Calculated properties

## CrMnTa$_{4}$ (Amm2)
PET-OMat-S (machine-learned potential) results
bulk modulus K: 208 GPa